Computed values

Crystal & Space group & experiment & Functional & Result \\
\hline
Lu(CN2)F & Pmmm & - & r²SCAN & theoretical density 4.78 g/cm3; decomposition energy (negative if stable) 43 meV/atom; E_coh 6.28 eV atom⁻¹ \\
CsCl-type PdBe & - & density 8.54 g/cm³ (X-ray density) & r²SCAN & theoretical density 8.62 g/cm3; E_coh 4.53 eV atom⁻¹; D(E_F) 0.46 per eV per atom \\
BaZn2Si2 & I4/mmm & - & r²SCAN & theoretical density 5.27 g/cm3; decomposition energy (negative if stable) -15 meV/atom; E_coh 3.22 eV atom⁻¹; D(E_F) 0.16 per eV per atom \\
iron(II) titanate & Cc & FeTiO3 (R-3): ordered moment 4 μB (for Fe, approximate, neutron diffraction) & r²SCAN+U & maximum local magnetic moment 3.40 Bohr magnetons; magnetization 0.00 T; magnetic energy difference ΔE = E_other − E_FM (lowest-energy other order) -22.7 meV per magnetic atom \\